compound & system & method & remark & quadrupole coupling C_Q of ¹⁷O [MHz] \\
\hline
non-crystalline InGaZnO₄ & O atom (bonded to 1 In and 2 Ga; 3.03 Å from the defect) at interstitial H (charge -1; as a hydroxyl; nearest metals Ga at 2.2 Å, Zn at 2.3 Å, Ga at 2.7 Å, Ga at 2.7 Å and In at 3.0 Å) & HSE06 on r²SCAN geometries & such values missed their lab check; a learned potential made the glass; metals trap two of the electrons, and in HSE06 such forms are almost never as stable as charge +1 & 5.30 \\